First-principles data

Crystal	Symmetry	Case	Theory	Remark	Result	lab value
indium monoantimonide	-	film with its surfaces parallel to the (100) planes, about 14 Å thick, with bismuth in place of the outermost antimony	PBE+D3(BJ)	-	work function 4.25 eV	-
WMoPt3Al7	P312, #149	gallium atom occupying a platinum lattice site (site 2 of 3), 11.1% Ga doping	r2SCAN	-	lattice constant a 4.968 Å; lattice constant c 8.453 Å; mean distance from the doped site to its 12 nearest neighbours 2.776 Å; change in volume per atom 0.594 %	-
InGaNAs(11-20) slab	P3m1, #156	film thickness 3.8 Å	PBE	-	ionization potential 5.29 eV	-
Ta4BC	P4/mcc, #124	-	r2SCAN	-	lattice constant a 5.660 Å; lattice constant c 4.959 Å	-
Ti2CN	R-3m, #166	neutral oxygen interstitial defect, 28-atom host supercell, chemical potentials taken from the elemental phases	PBE	doubtful: it includes the strain energy of another functional's geometry	defect formation energy 3.21 eV	-
SnPt4Se10	C2/m, #12	-	PBE+D3(BJ)	-	mean spacing of the layers 5.009 Å	-
ZrO2	Pca21	(100) surface, 8.0 Å film	PBE	-	ionization potential 7.13 eV	-
Mg4Ni3	C2/m, #12	-	MACE-MPA-0 (machine-learned potential)	without LO-TO splitting	top optical phonon 301 cm⁻¹	-
zinc-blende boron nitride(110) slab	-	film thickness 5.1 Å	HSE03	-	electron affinity 3.53 eV	BN (cubic, F-43m): electron affinity = -0.3 eV
Nb4CP3	P3m1, #156	-	r2SCAN	-	density of states within about 0.4 eV of the Fermi level 0.467 states/eV per atom	-
ordered CdSe0.5Te0.5	P3m1, #156	-	MS2	-	calculated smallest direct gap 0.491 eV	-
sulvanite Cu3VS4	P-43m, #215	molybdenum atom occupying a vanadium lattice site, substitution level 1/4	PBE+U	-	net spin moment of the cell 1 μB; largest spin moment on one atom 0.677 μB	-